First-principles data

Al(CH₃CH(CH₂)CH₃)(Cp)_ads → Al(Cp)_ads + CH₃CH(CH₂)CH₃_ads on CoAl(110) (Al/Co termination, Cp = cyclopentadienyl) / harmonic transition-state theory on RPBE//rev-vdW-DF2 (remark: the program warned about an electronic state; a much lower path may exist) / log10 of the forward rate constant in s⁻¹ (200 °C) 0.6 / log10 of the forward rate constant in s⁻¹ (300 °C) 3.0 / log10 of the forward rate constant in s⁻¹ (400 °C) 4.6